First-principles data

Crystal  Space group  Method  Remark  Energy of mixing from CsMgCl3 and CsMgBr3 in the R-3m structure [meV/atom]
Cs₃Mg₃Br₅Cl₄  P1̄  DFT-PBE  doubtful: it includes the strain energy of another functional's geometry  3.961